{"formula": "tetragonal Zn5STe4", "sg": "I-4m2, tetragonal", "xc": "DFT (PBEsol)", "frequency of the lowest Γ-point optical mode (negative values denote imaginary frequencies) [cm-1]": 43.08}
{"formula": "monoclinic Ba2Pd2TeSe", "sg": "C2/m, monoclinic", "xc": "PBE0", "computed energy band gap [eV]": 1.2}
{"formula": "trigonal CaEr2S3", "sg": "P-3m1, trigonal", "xc": "PET-OMat-S (machine-learned potential)", "enthalpy of formation [eV per atom]": -2.0}
{"formula": "tetragonal MoPt3", "sg": "P4/mmm, tetragonal", "xc": "AM05", "DOS within ~0.2 eV of EF [states/eV per atom]": 0.775, "average band velocity magnitude at EF [10⁵ m/s]": 5.233}
{"formula": "monoclinic Ag2Al2Se3Te", "sg": "C2, monoclinic", "case": "(001) in-plane biaxial strain of -3%, no out-of-plane cell relaxation", "xc": "HSE06 hybrid DFT", "computed lowest direct band-gap energy E_dir [eV]": 2.400}
{"formula": "VTa5Pt2", "sg": "P-4m2", "xc": "DFT (PBEsol)", "total magnetic moment per atom [μB per atom]": 0.1}
{"formula": "tetragonal KLiMgTe2", "sg": "I-4m2, tetragonal", "xc": "QSGW", "computed energy band gap [eV]": 4.0}
{"formula": "rhombohedral PbRuF6", "sg": "R-3, rhombohedral", "xc": "BEEF-vdW", "DOS within ~0.2 eV of EF [states/eV per atom]": 0.706, "degree of spin polarisation around EF [%]": -100, "maximum site-projected spin moment [Bohr magnetons]": 1.542}
{"formula": "orthorhombic ZnAlInO4", "sg": "Imma, orthorhombic", "xc": "DFT (PBEsol)", "S-wave velocity of the polycrystalline material [km s⁻¹]": 3.673, "Debye temperature from elastic constants [K]": 547.9}
{"formula": "trigonal Cu2Ga3", "sg": "P-3m1, trigonal", "xc": "HSE06 hybrid DFT", "cell volume per atom [Å^3/atom]": 15}
{"formula": "Ti2GeSi2", "sg": "Immm", "xc": "PET-OMat-S (machine-learned potential)", "enthalpy of formation [eV per atom]": -0.5}
{"formula": "HP3-silicon(IV) sulfide", "case": "(110) in-plane biaxial strain of +1.6%, no out-of-plane cell relaxation", "xc": "DFT (PBEsol)", "total energy per atom referenced to zero strain [meV atom⁻¹]": 2.146, "average in-plane stress (tensile positive) [GPa]": 1.062}
{"formula": "chalcopyrite magnesium silicon arsenide", "case": "-3% isotropic strain within the (001) plane", "xc": "SevenNet-l3i5+D3(BJ) (machine-learned potential)", "total energy per atom referenced to zero strain [meV atom⁻¹]": 7.183, "average in-plane stress (tensile positive) [GPa]": -1.617}
{"formula": "tetragonal SrCaLa4C2Sn2", "sg": "I4/mmm, tetragonal", "xc": "r2SCAN meta-GGA", "remark": "doubtful: the cell and its end members may not have kept one structure", "alloy formation enthalpy from the P4/mmm parent compounds CaLa2CSn and SrLa2CSn [meV atom⁻¹]": 2.510}
{"formula": "Ba2HfTiRh2P4", "sg": "C222", "xc": "DFT (PBEsol)", "DOS within ~0.2 eV of EF [states/eV per atom]": 0.421}
{"formula": "tetragonal K2CaMgAs2", "sg": "P-4m2, tetragonal", "xc": "BLYP", "remark": "without LO-TO splitting", "highest-frequency Γ mode without LO–TO splitting [cm-1]": 234}
{"formula": "tetragonal ZrTiNbAu", "sg": "P4mm, tetragonal", "xc": "AM05", "DOS within ~0.2 eV of EF [states/eV per atom]": 1.065}
{"formula": "cubic MgRh2Ga", "sg": "Fm-3m, cubic", "xc": "WC", "cell volume per atom [Å^3/atom]": 14}
{"formula": "tetragonal YIrCoSi2", "sg": "I-4m2, tetragonal", "xc": "r2SCAN meta-GGA", "DOS within ~0.2 eV of EF [states/eV per atom]": 0.360, "direction-averaged Drude plasma frequency [eV]": 4.203, "Drude ħω_p (ab-plane component) [eV]": 3.587, "intraband plasma energy for polarisation parallel to the c axis [eV]": 5.223, "orientationally averaged ρλ figure of merit [10⁻¹⁶ Ω m²]": 16.54, "in-plane ρ0 × λ (⊥ c) [10⁻¹⁶ Ω m²]": 20.43}
{"formula": "orthorhombic Mg2ZnIn", "sg": "Cmmm, orthorhombic", "xc": "vdW-DF3-opt1", "remark": "doubtful", "DOS within ~0.2 eV of EF [states/eV per atom]": 0.329}
{"formula": "tetragonal In2Al3N5", "sg": "I-4m2, tetragonal", "xc": "DFT-LDA", "cell volume per atom [Å^3/atom]": 12}
{"formula": "hexagonal LaCuAs", "sg": "P-6m2, hexagonal", "xc": "DFT (PBEsol)", "DOS within ~0.2 eV of EF [states/eV per atom]": 0.871, "average band velocity magnitude at EF [10⁵ m/s]": 2.790, "G_VRH [GPa]": 61.75, "E_Hill [GPa]": 152.1, "direction-averaged Drude plasma frequency [eV]": 3.416, "Drude ħω_p (ab-plane component) [eV]": 3.631}
{"formula": "monoclinic Sc3Co6ZnIn2", "sg": "C2/m, monoclinic", "xc": "DFT (PBEsol)", "cell volume per atom [Å^3/atom]": 14}
{"formula": "hexagonal FrAlTe2", "sg": "P63/mmc, hexagonal", "xc": "HSE06 hybrid DFT", "enthalpy of formation [eV per atom]": -0.7}
{"formula": "tetragonal Cu2InBS4", "sg": "I-4, tetragonal", "xc": "HSE06 hybrid DFT", "remark": "doubtful: it includes the strain energy of another functional's geometry", "alloy formation enthalpy from the I-42d parent compounds CuInS2 and CuBS2 [meV atom⁻¹]": 23.01}
{"formula": "trigonal B3As2Bi", "sg": "P3m1, trigonal", "xc": "DFT (PBEsol)", "ρ [g/cm3]": 6.884, "avg. NN distance rNN [Å]": 2.100, "a-axis lattice constant [Å]": 3.538, "cell length c [Å]": 8.705, "⟨d⟩ from the Bi site to its 4 NNs [Å]": 2.274}
{"formula": "orthorhombic B5PAs2Sb2", "sg": "Imm2, orthorhombic", "xc": "r2SCAN meta-GGA", "cell volume per atom [Å^3/atom]": 15}
{"formula": "trigonal YAlN2", "sg": "P3m1, trigonal", "case": "-0.5% isotropic strain within the (10-10) plane", "xc": "DD-RSH-CAM", "computed lowest direct band-gap energy E_dir [eV]": 3.858}
{"formula": "monoclinic distrontium silicate", "sg": "P21/m, monoclinic", "xc": "MACE-MPA-0 (machine-learned potential)", "enthalpy of formation [eV per atom]": -3.1, "experiment": "Sr2SiO4 (phase not stated): formation enthalpy -2270.5 kJ/mol (298 K)"}
{"formula": "WAlO4", "sg": "C2/m", "case": "-2% biaxial strain in the (001) plane", "xc": "r2SCAN meta-GGA", "frequency of the lowest Γ-point optical mode (negative values denote imaginary frequencies) [cm-1]": 159.6}
{"formula": "hexagonal CaPdGe", "sg": "P63/mmc, hexagonal", "xc": "r2SCAN meta-GGA", "ρ [g/cm3]": 5.794, "avg. NN distance rNN [Å]": 2.723, "a-axis lattice constant [Å]": 4.337, "cell length c [Å]": 7.712, "⟨d⟩ from the Pd site to its 3 NNs [Å]": 2.504}
{"formula": "cubic Ti3NbC", "sg": "Pm-3m, cubic", "xc": "DFT (PBEsol)", "DOS within ~0.4 eV of EF [states/eV per atom]": 1.042, "highest zone-center phonon frequency of the computed cell [cm-1]": 608.4}